{"compound": "4H-silicon carbide", "system": "boron-chlorine pair (B(C)–Cl(C)), 4H structure, charge state 0, defect point group C1", "method": "PBEsol at r²SCAN's lattice", "mean distance from B to 3 Si neighbours (for the defect's B) [Å]": 1.892}
{"compound": "zincblende Si0.5Ge0.5", "system": "interstitial boron atom (B(i)), ordered phase of the alloy, net charge -1, Cs point symmetry", "method": "PBEsol at r²SCAN's lattice", "remark": "the defect has a further local mode, which wasn't calculated; may depend on the cell's size and k-points", "mean distance from B to 3 Si neighbours (for the defect's B) [Å]": 2.057}
{"compound": "Si (silicon)", "system": "boron-gallium pair (B(Si)–Ga(Si)), trigonal C_3v center, charge q = 0", "method": "RPBE at r²SCAN's lattice", "remark": "the structure may be metastable in r2SCAN; the ground state's spin is unsure; the structure changed as it relaxed", "mean distance from B to 3 Si neighbours (for the defect's B, 64-site cell, one k-point) [Å]": 2.044}